Simulation summary

Calculations on an In atom (bonded to 5 O; 3.66 Å from the defect) at an O vacancy holding one H (charge -1; as H on metal; the missing O was bonded to 2 In and 1 Ga; nearest metals Ga at 1.7 Å, In at 2.6 Å, Ga at 3.2 Å, Zn at 3.3 Å and In at 3.5 Å) in InGaZnO4 in a low-density amorphous state at 4.75 g/cm³ with LAK on r2SCAN geometries (remark: such values missed their lab check, which had only other elements; a learned potential made the glass; it may ionize in a larger cell; metals trap two of the electrons, and in HSE06 such forms are almost never as stable as charge +1) yield a quadrupole coupling C_Q of ¹¹⁵In of -237 MHz.